First-principles data

YHf4Mn5 intermetallic (P4/mmm) | PBEsol | ΔE_f -0.02 eV atom⁻¹
LiAgGe2 (P-6m2) | r2SCAN | ΔE_f 0.52 eV atom⁻¹
H2AlCl5 (P1) | LDA (remark: doubtful: it includes the strain energy of another functional's geometry) | ΔE_f -1.16 eV atom⁻¹
LaPdAs (lanthanum palladium arsenide) (P-6m2) | LDA | ΔE_f -1.25 eV atom⁻¹
C10H6As4S4 (Fmmm) | HSE06+D3(BJ) | ΔE_f 0.28 eV atom⁻¹
Pu2Pt2Ga (P4/mbm) | r2SCAN (remark: not the ground state) | ΔE_f -0.95 eV atom⁻¹
FeNi2Ga intermetallic (P4/mmm) | MACE-MPA-0 (machine-learned potential) | ΔE_f -0.20 eV atom⁻¹
Au3AgIn3Sn2 intermetallic (C222_1) | SevenNet-0 (machine-learned potential) | ΔE_f -0.19 eV atom⁻¹
YSc2GaC (yttrium scandium gallium carbide) (P4/mmm) | RPA@r²SCAN | ΔE_f -0.69 eV atom⁻¹
Ir2Co4PtGeSi4 (I4mm) | PBEsol | ΔE_f -0.44 eV atom⁻¹
CaB2Se4 (I4/m) | MS2 | ΔE_f -0.66 eV atom⁻¹
V3WCN2 (Imm2) | BEEF-vdW (remark: doubtful: it includes the strain energy of another functional's geometry) | ΔE_f -0.59 eV atom⁻¹
Cu4Al4Se7S (Imm2) | PBEsol | ΔE_f -0.62 eV atom⁻¹
AsSb2Se4 (R-3m) | TM (remark: doubtful: it includes the strain energy of another functional's geometry) | ΔE_f -0.12 eV atom⁻¹
Sc4ZrAg intermetallic (P4/mmm) | r2SCAN | ΔE_f -0.06 eV atom⁻¹
Nb3Mn5Co3Zn intermetallic (P3m1) | r2SCAN (remark: doubtful: it includes the strain energy of another functional's geometry) | ΔE_f 0.04 eV atom⁻¹
RbKCsP (rubidium potassium cesium phosphide) (P6_3mc) | PET-OMat-S (machine-learned potential) | ΔE_f -0.15 eV atom⁻¹
Mn2Zn3Al3 (Pmmm) | PBEsol | ΔE_f -0.14 eV atom⁻¹
Sn2GeTe3 (Immm) | SOGGA | ΔE_f -0.22 eV atom⁻¹
Zr6CuAuAl4 intermetallic (I4/mmm) | PBEsol | ΔE_f -0.44 eV atom⁻¹
Sn6Se5 (C2/m) | MACE-MPA-0 (machine-learned potential) | ΔE_f -0.34 eV atom⁻¹
Ti2MnPd2CoAl2 (P-4m2) | r2SCAN (remark: doubtful: it includes the strain energy of another functional's geometry) | ΔE_f -0.57 eV atom⁻¹
Nb2RuCu3 intermetallic (P6_3/mmc) | PET-OMat-S (machine-learned potential) | ΔE_f 0.03 eV atom⁻¹
PtAl2SnO6 (platinum aluminum tin oxide) (R3) | MACE-MPA-0 (machine-learned potential) | ΔE_f -1.89 eV atom⁻¹
Ta4Nb3 intermetallic (P6/mmm) | HSE06 | ΔE_f 0.09 eV atom⁻¹
Ti2Ta3Si4 (titanium tantalum silicide) (P2_1/c) | GAM (remark: doubtful: it includes the strain energy of another functional's geometry) | ΔE_f -0.91 eV atom⁻¹
LaAuCuGa2 (P4/nmm) | LAK (remark: doubtful: it includes the strain energy of another functional's geometry) | ΔE_f -0.57 eV atom⁻¹
TiGe (titanium germanide) (P2_13) | r2SCAN | ΔE_f -0.47 eV atom⁻¹
Tl2NaSbO4 (I-4) | HSE06 | ΔE_f -1.13 eV atom⁻¹
InB2NAs2 (P3m1) | r2SCAN | ΔE_f 0.14 eV atom⁻¹
W2Mo2Ni intermetallic (P1) | PET-OMat-S (machine-learned potential) | ΔE_f 0.17 eV atom⁻¹
Y3Se4 (yttrium selenide) (R-3m) | optB86b-vdW (remark: doubtful: it includes the strain energy of another functional's geometry) | ΔE_f -1.85 eV atom⁻¹